{"formula": "amorphous InGaZnO4 (a-InGaZnO4)", "case": "Ga atom (bonded to 4 O; 2.73 Å from the defect) at interstitial H (charge -1; as a hydroxyl; nearest metals Zn at 2.4 Å, Ga at 2.5 Å, Ga at 2.7 Å, Zn at 2.9 Å and Zn at 2.9 Å)", "xc": "r²SCAN", "remark": "not checked against measurements; a learned potential made the glass; it may ionize in a larger cell; metals trap two of the electrons, and in HSE06 such forms are almost never as stable as charge +1; without the cell's charged background, about 0.2 eV higher per unit of positive charge; with the core hole its sign may differ", "initial-state Ga 1s binding-energy shift (relative to its element's mean in the defect-free film) [eV]": 0.15, "initial-state Ga 1s binding-energy shift (relative to the same atom without the defect) [eV]": 0.30}
{"formula": "α-cristobalite SiO2(101) with 4.9 Si-CH3 per nm²", "case": "C atom (in C4F6; bonded to F and 2 C, and to Si of the surface) of reacted hexafluorobutadiene (turned into C5H3F6 (with CH3 from the slab, on Si)), coverage 0.61 per nm²", "xc": "r2SCAN+rVV10", "remark": "other products may be lower", "bond length C-F [Å]": 1.40, "shortest bond length C-C [Å]": 1.49, "longest bond length C-C [Å]": 1.54, "bond length C-Si (to the surface) [Å]": 1.94, "height above the adsorbate-free surface's top heavy atom [Å]": -0.3}